At the r2SCAN+rVV10 level, polar orthorhombic (Pca21) Hf0.5Zr0.5O2 with Al on 6.25% of the cation sites and compensating vacancies on 1.56% of the O sites ((111) film, +2% biaxial strain, one Hf15Zr15Al2O63 SQS) shows a density of 7.841 g cm⁻³ and an effective polar phonon frequency ω_eff of 282 cm-1.
At the r2SCAN+rVV10 level, a free-standing (001) film of 6 cation layers cut from polar orthorhombic (Pca21) Hf0.5Zr0.5O2 (polar axis c, Hf and Zr in alternate planes, 1×2 cell, with 2 × (OH⁻ added on the positive face and H⁺ added on the negative face), doped with 2 N for O and 1 O vacancy per 53 Å² cell, dopants in the middle layers) (remark: not checked against measurements; includes the doped film's leaving its phase) shows a dopant solution energy referenced to NH3 (taken up) and H2O (released) of 2.769 eV per N.
According to PBEsol (partly with r2SCAN force constants) + T-matrix and Boltzmann transport, Nb on Ga's site in wurtzite GaN (space group P63mc) (charge +2, no free-carrier scattering, 1e20 defects/cm³) (remark: the same calculation in r2SCAN missed its lab check on dopants that give free carriers; the defect's scattering is probably a little low; from a small supercell, whose images affect the defect strongly) has a phonon thermal conductivity normal to the c-axis at 300 K of 149 W/m·K and a lattice thermal conductivity along the c axis at 300 K of 132 W/m·K.
According to ωB97M-V/SMD//B3LYP-D4, the silicon nitride wet-etch step in which aqueous HF with H3PO4 breaks the Si-N bond of the model cluster Si(OH)3-N(SiH3)2 (associative mechanism, 3 additional explicit waters, preformed etchant complex at 1 mol/L) (remark: this method missed its lab check; ωB97M-V's Si-N barriers are far below those from measured etch rates) has a ΔG‡(25 °C, largest rise from reactants or any earlier minimum) of 58.1 kJ mol⁻¹ and a log10 of the reaction rate per bond in 1/s from the Eyring equation at 25 °C with the preassociated etchant complex at 1 M of 2.6.
According to rev-vdW-DF2, an ordered monolayer of the carboxylic acid C9H18O2 (R-COOH → RCOO* + H*, R = octyl, H* on a surface anion) on bare anatase TiO2(101) (3.45 molecules per nm², 2 per cell) (remark: protons moved, so the layer isn't quite the equation's product) has a number of gauche defects in the tails of 0 per cell, a ⟨N_bonds⟩ (molecule–surface) of 1.5 per molecule and an average O–Ti bond length (molecule–surface) of 2.09 angstrom.
At the r2SCAN-D4//ωB97X-D3(BJ) level, the gas-phase electron-impact dissociative ionization ReCl3 + e⁻ → Cl⁺ + ReCl2 + 2e⁻ (remark: not checked against measurements) shows a thermodynamic threshold energy at 0 K of 16.52 eV.
According to ωB97X-D3(BJ), gaseous NbBr4 (name: niobium tetrabromide) has a niobium–bromine distance (centre to ligand) of 2.400 angstrom, a θ_min(Br–Nb–Br) of 107 deg and a max. bond angle Br-Nb-Br of 115 deg.
At the RPBE on r2SCAN geometries level, Ti at the W position in tetragonal WSi2 (space group No. 139) (remark: not checked against measurements; may not be converged with the cell's size) shows an E_sol(Ti), μ_Ti = E_bulk(Ti), μ_W = E_bulk(W) of -0.38 eV.